bare (100) surface of ZrN, ordered monolayer of the thiol C12H26S (R-SH → RS* + ½ H2, R = dodecyl); rev-vdW-DF2 (remark: not checked against measurements; a small difference, which magnifies errors); reaction energy per added molecule (on going from 3.18 to 3.82 per nm², negative if favourable) -3.1 eV; reaction energy per added molecule (on going from 3.82 to 4.77 per nm², negative if favourable) -2.5 eV
bare Cu(111) substrate, ordered monolayer of the alcohol C10H5F17O (R-OH → RO* + ½ H2, R = 1H,1H,2H,2H-perfluorodecyl); r²SCAN+rVV10 on rev-vdW-DF2 geometries (remark: not checked against measurements; a small difference, which magnifies errors); reaction energy per added molecule (on going from 2.60 to 3.04 per nm², negative if favourable) -2.4 eV; reaction energy per added molecule (on going from 3.04 to 3.64 per nm², negative if favourable) -1.1 eV
bare CoSi2(111), ending in a Si-Co-Si trilayer, ordered monolayer of the thiol C10H5F17S (R-SH → RS* + ½ H2, R = 1H,1H,2H,2H-perfluorodecyl); optB88-vdW on rev-vdW-DF2 geometries (remark: not checked against measurements; a small difference, which magnifies errors); reaction energy per added molecule (on going from 2.34 to 2.73 per nm², negative if favourable) -2.6 eV; reaction energy per added molecule (on going from 2.73 to 3.28 per nm², negative if favourable) -2.1 eV
bare (100) surface of MgO, ordered monolayer of the alcohol C10H5F17O (R-OH → RO* + H*, R = 1H,1H,2H,2H-perfluorodecyl, H* on a surface anion); optB88-vdW on rev-vdW-DF2 geometries (remark: not checked against measurements; a small difference, which magnifies errors; at one density or more, protons moved, so the layer isn't quite the equation's product); reaction energy per added molecule (on going from 2.84 to 3.25 per nm², negative if favourable) -3.4 eV; reaction energy per added molecule (on going from 3.25 to 3.79 per nm², negative if favourable) -1.6 eV
Ge(111) with every atop Ge site capped by one H atom, ordered monolayer of the alkene C6H12 (Ge-H* + R-CH=CH2 → Ge-CH2CH2R*, R = butyl); r²SCAN+rVV10 on rev-vdW-DF2 geometries (remark: not checked against measurements; a small difference, which magnifies errors); reaction energy per added molecule (on going from 3.61 to 4.81 per nm², negative if favourable) -1.8 eV
bare Ni(111) substrate, ordered monolayer of the alkyne C14H26 (R-C≡CH → RCC* + ½ H2, R = dodecyl); BEEF-vdW on rev-vdW-DF2 geometries (remark: not checked against measurements; a small difference, which magnifies errors); reaction energy per added molecule (on going from 3.85 to 4.81 per nm², negative if favourable) -1.1 eV; reaction energy per added molecule (on going from 4.81 to 5.50 per nm², negative if favourable) -1.8 eV
bare tetragonal SrTiO3(001), TiO2-ended, ordered monolayer of C6H6O (R-OH → RO* + H*, R = phenyl, H* on a surface anion); r²SCAN+rVV10 on rev-vdW-DF2 geometries (remark: not checked against measurements; a small difference, which magnifies errors); reaction energy per added molecule (on going from 2.20 to 3.30 per nm², negative if favourable) -1.6 eV; reaction energy per added molecule (on going from 3.30 to 4.95 per nm², negative if favourable) -1.6 eV
bare Al(111) substrate, ordered monolayer of the sulfonic acid C12H26O3S (R-SO3H → RSO3* + ½ H2, R = dodecyl); rev-vdW-DF2 (remark: not checked against measurements; a thicker slab binds a little more weakly; a small difference, which magnifies errors); reaction energy per added molecule (on going from 3.63 to 4.15 per nm², negative if favourable) -2.8 eV; reaction energy per added molecule (on going from 4.15 to 4.84 per nm², negative if favourable) -2.2 eV
bare Ir(111) substrate, ordered monolayer of the carboxylic acid C12H24O2 (R-COOH → RCOO* + ½ H2, R = undecyl); BEEF-vdW on rev-vdW-DF2 geometries (remark: not checked against measurements; a thicker slab probably binds a little more strongly; a small difference, which magnifies errors); reaction energy per added molecule (on going from 3.93 to 4.49 per nm², negative if favourable) -1.6 eV; reaction energy per added molecule (on going from 4.49 to 5.24 per nm², negative if favourable) -1.4 eV
bare WC(0001), ending in W, ordered monolayer of the thiol C18H38S (R-SH → RS* + ½ H2, R = octadecyl); r²SCAN+rVV10 on rev-vdW-DF2 geometries (remark: not checked against measurements; a small difference, which magnifies errors); reaction energy per added molecule (on going from 3.90 to 4.55 per nm², negative if favourable) -3.5 eV; reaction energy per added molecule (on going from 4.55 to 5.47 per nm², negative if favourable) -1.8 eV
bare (110) surface of RuO2, ordered monolayer of the alcohol C12H26O (R-OH → RO* + H*, R = dodecyl, H* on a surface anion); rev-vdW-DF2 (remark: not checked against measurements; r2SCAN+rVV10's magnetism here may be an artefact; a small difference, which magnifies errors; at one density or more, protons moved, so the layer isn't quite the equation's product; at one density or more, without spin, though the layer may be magnetic); reaction energy per added molecule (on going from 3.40 to 5.10 per nm², negative if favourable) -1.9 eV
clean (001) surface of monoclinic WO3, ordered monolayer of the carboxylic acid C12H22O2 (R-COOH → RCOO* + H*, R = undec-10-enyl, H* on a surface anion); BEEF-vdW on rev-vdW-DF2 geometries (remark: not checked against measurements; a small difference, which magnifies errors; at one density or more, protons moved, so the layer isn't quite the equation's product); reaction energy per added molecule (on going from 1.84 to 3.69 per nm², negative if favourable) -1.5 eV